Simulation summary

When AlY2Ca (P4/mmm) is calculated with r2SCAN meta-GGA, the Vzz at the Al nucleus is -2.12 ×10²¹ V/m², the η of the EFG at Al is 0.00, the magnitude of e²qQ/h at the Al site is 7.51 MHz and the highest pure quadrupole resonance frequency of aluminum is 2.25 MHz. When Y3Ni2Al7 (R-3m) is calculated with r2SCAN meta-GGA, the Drude plasma energy ħΩ_p is 4.14 eV, the rms Fermi velocity ⟨v_F²⟩^(1/2) is 5.18 ×10⁵ m/s, the λ × ρ0 is 15.5 ×10⁻¹⁶ Ω m², the lowest plasma frequency ωp is 3.29 eV, the max. plasma freq. is 4.50 eV and the figure of merit ρλ along the optimal transport axis is 13.0 ×10⁻¹⁶ Ω m². When Cu2Co7Y3 (R-3m) is calculated with r2SCAN meta-GGA, the logarithmic volume derivative of the magnetic moment is 0.82 and the bulk modulus is 119 GPa. We ran r2SCAN meta-GGA on NaAlW2O8 (C2/c) and found that its elastic tensor component C11 is 154 GPa, its elastic tensor component C12 is 43.0 GPa, its elastic tensor component C13 is 27.3 GPa, its elastic tensor component C22 is 63.7 GPa, its elastic tensor component C23 is 32.6 GPa and its elastic tensor component C33 is 43.8 GPa. When Al9NiEu (P63/mmc) is calculated with r2SCAN meta-GGA, the ΔEf is -0.29 eV/atom. When Ti2RhPd (I4/mmm) is calculated with r2SCAN meta-GGA, the real part of the relative permittivity at 633 nm is -4.0 and the imaginary part of the dielectric function at 633 nm is 17. When Rb2Li2P2Se6 (C2/m) is calculated with r²SCAN+rVV10, the convex hull distance ΔE_hull is 39 meV atom⁻¹, the E_coh is 3.23 eV/atom and the density ρ is 3.50 g/cm3. When TlGdMo2O8 (P-3m1) is calculated with r2SCAN meta-GGA, the Gd-site μ_spin magnitude (incl. SOC) is 6.83 Bohr magnetons and the spin contribution to the total magnetic moment with SOC is 6.97 μB per formula unit. When InSrF5 (C2/c) is calculated with r2SCAN meta-GGA, the bulk modulus B0 is 94 GPa. We ran r2SCAN meta-GGA on Sc2Pd6B (R-3m) and found that its real part of the relative permittivity at 633 nm is 14 and its imaginary part of the dielectric function at 633 nm is 30. When HP-rubidium triborate is calculated with r2SCAN meta-GGA, the c-axis hole effective mass is 1.8 m0, the effective hole mass mh along the reciprocal axis a* is 9.2 m0 and the b-axis hole mass mh,b is 24 m0. When C14H18Br2I2N2 (P-1) is calculated with r²SCAN+rVV10, the number of electrons in occupied 5p states per I atom is 4.7, the iodine 5p band centre (filled states only, valence band top at zero) is -1.40 eV, the number of electrons in occupied 4p states per Br atom is 5.4 and the bromine 4p band centre (filled states only, valence band top at zero) is -1.17 eV. We ran r2SCAN meta-GGA on In3Ag2Ba3 (Cmcm) and found that its N(EF) is 0.83 per eV per atom. We ran r2SCAN meta-GGA on Rh2Ca13 (P-1) and found that its first-neighbor distance r(Ca–Rh) is 2.75 Å and its Ca–Ca nearest-neighbor distance is 3.87 Å. We ran r2SCAN meta-GGA on La10Ge3Sb3 (P-62m) and found that its logarithmic volume derivative of the magnetic moment is 1.55 and its bulk modulus is 52.9 GPa. We ran r²SCAN+rVV10 on V3TiTe8 (R-3m) and found that its first-neighbor distance r(V–Te) is 2.72 Å and its first-neighbor distance r(Ti–Te) is 2.74 Å.